Computed values

Compound	System	Method	Remark	Result
IrO3 adsorbed on Ir(111)	-	detailed balance with unit sticking on optB88-vdW//rev-vdW-DF2	the same calculation in rev-vdW-DF2 missed its lab check on binding energies	log10 k_des (s⁻¹) at 200 °C -14.6; log10 k_des (s⁻¹) at 300 °C -9.0; log10 k_des (s⁻¹) at 400 °C -5.0
In-Ga-Zn oxide (amorphous, 4:2:3 metal atomic ratio)	O atom (neighbours In at 2.16 Å (which has 5 O), In at 2.27 Å (5 O), In at 2.29 Å (6 O), In at 2.38 Å (6 O); 2.02 Å from the defect) at an O vacancy (charge +2; the missing O was bonded to 3 In and 1 Ga; nearest metals In at 2.0 Å, In at 2.4 Å, In at 2.7 Å, Ga at 2.9 Å and In at 3.2 Å)	LAK ΔSCF on r2SCAN geometries	not checked against measurements; a learned potential made the glass; without the cell's charged background, about 0.2 eV higher per unit of positive charge	XPS chemical shift ΔE_b of the O 1s level relative to its mean in the defect-free film 0.08 eV
Cd dissolved interstitially in a-SiCN:H with 39% H	q = +1, E_F = E_g/2 above the VBM, average of the lowest-energy sites of all cells	HSE06 on r2SCAN geometries	not checked against measurements; the glass is a bond-switching model; the glass settled further in some cells	solution energy referenced to the isolated Cd atom 1.45 eV
In-Ga-Zn oxide (amorphous, 3:1:2 metal atomic ratio)	In atom (bonded to 6 O; 3.43 Å from the defect) at interstitial H (charge -1; as H on metal; nearest metals Zn at 1.7 Å, In at 1.9 Å, Ga at 2.4 Å, Zn at 3.2 Å and In at 3.3 Å)	HSE06 on r2SCAN geometries	such values missed their lab check, which had only other elements; a learned potential made the glass; usually not the lowest form at this charge	¹¹⁵In quadrupolar coupling constant C_Q 182 MHz
substitutional N at the O site in a-InGaZnO with In:Ga:Zn = 2:1:2	where the host O had one 2.01 Å bond to Zn and three bonds to In of 2.08, 2.19 and 2.24 Å	r2SCAN	a learned potential made the glass; not checked against measurements, and a related check on crystals missed; one site in one model	transition level (1+/1-) above E_v 0.73 eV
ZrO₂:Al,Y (P21/c monoclinic), Al on 3.12% and Y on 3.12% of cation sites, compensating vacancies on 1.56% of O sites	no applied stress, one SQS realization with cell contents Zr₃₀AlYO₆₃	r2SCAN+rVV10	not checked against measurements	shortest cell edge in the pseudocubic setting 5.140 Å; b_pc (a_pc ≤ b_pc ≤ c_pc) 5.220 Å; maximum pseudocubic lattice parameter 5.281 Å
non-crystalline InGaZnO₄	O atom (bonded to 1 In and 2 Zn; 3.81 Å from the defect) at an O vacancy holding one H (charge -1; as H on metal; the missing O was bonded to 2 Ga and 1 Zn; nearest metals Zn at 1.6 Å, Ga at 1.8 Å, Ga at 1.9 Å, Zn at 3.2 Å and In at 3.3 Å)	r2SCAN	such values missed their lab check; a learned potential made the glass; it may ionize in a larger cell; metals trap two of the electrons, and in HSE06 such forms are almost never as stable as charge +1	¹⁷O QCC (C_Q) 2.60 MHz; asymmetry parameter of the nuclear quadrupole interaction 0.41
monoclinic Ga₂O₃ (β phase, C2/m) with a substitutional Hf density of 6.3×10²⁰/cm³ (1.67% of the Ga lattice sites)	periodic supercell, dopant charge state q = 0, site next to 6 O, undoped r2SCAN cell parameters, SOC not included	LAK on r2SCAN geometries	not checked against measurements	no. of mobile electrons per dopant atom 1